Simulation summary

Formula & Symmetry & Case & Method & Remark & Result \\
\hline
ZrAl & Pm$\bar{3}$m & on the lattice of ZrRh & DFT-PBE & - & density of states within about 0.2 eV of the Fermi energy 1.052 states/eV per atom; Fermi-surface average of v$_{F}$ 3.497 10⁵ m/s \\
TiMoN$_{2}$ & Pmm2 & - & DFT-r2SCAN & - & density of states within about 0.2 eV of the Fermi energy 0.060 states/eV per atom \\
Ge$_{5}$C$_{3}$ & P3m1 & at 8 GPa & optB86b-vdW & - & density of states within about 0.2 eV of the Fermi energy 0.313 states/eV per atom \\
ordered Zr$_{0.5}$Ti$_{0.5}$PCl & - & free-standing 2D crystal & DFT-PBEsol & doubtful & density of states within about 0.2 eV of the Fermi energy 0.149 states/eV per atom \\